DFT results

crystal	space group	method	result
InTi6Si	P-6m2	r2SCAN	nearest neighbours (Ti–Ti) 2.78 Å; nearest neighbours (Ti–Si) 2.83 Å; nearest neighbours (Ti–In) 2.86 Å
Ti6Ba2O11N2	Cm	r2SCAN	nearest neighbours (Ti–O) 1.77 Å; nearest neighbours (Ti–N) 1.90 Å; nearest neighbours (Ba–O) 2.70 Å
PdCoSc2	P4/mmm	r2SCAN	nearest neighbours (Sc–Co) 2.74 Å; nearest neighbours (Sc–Pd) 2.84 Å
ZnNaCsS2	C2/c	r2SCAN+rVV10	nearest neighbours (Zn–S) 2.35 Å; nearest neighbours (Na–S) 2.71 Å; nearest neighbours (Cs–Na) 3.50 Å
Sn2Ir3Sc2	R3m	r2SCAN	nearest neighbours (Ir–Sn) 2.70 Å; nearest neighbours (Sc–Ir) 2.70 Å
Ca6As3O2	I4/mmm	r2SCAN	nearest neighbours (Ca–O) 2.25 Å; nearest neighbours (Ca–As) 3.00 Å
YbAs (ytterbium arsenide)	Fm-3m	r2SCAN	nearest neighbours (Yb–As) 2.89 Å
Mn2Y5Te2	Cmcm	r2SCAN+rVV10	nearest neighbours (Mn–Mn) 2.44 Å; nearest neighbours (Y–Mn) 3.01 Å; nearest neighbours (Y–Te) 3.16 Å
Au6MgSc5	Immm	r2SCAN	nearest neighbours (Sc–Au) 2.88 Å; nearest neighbours (Mg–Au) 2.95 Å
Np3MnK4S8	R-3m	r2SCAN+rVV10	nearest neighbours (Mn–S) 2.73 Å; nearest neighbours (Np–S) 2.77 Å; nearest neighbours (K–S) 3.15 Å
PdNi2Mo	Pmmm	r2SCAN	nearest neighbours (Ni–Ni) 2.55 Å; nearest neighbours (Mo–Ni) 2.58 Å; nearest neighbours (Ni–Pd) 2.63 Å
MgH10As4O16	P-1	r2SCAN+rVV10	nearest neighbours (H–O) 0.98 Å; nearest neighbours (As–O) 1.65 Å; nearest neighbours (Mg–O) 2.05 Å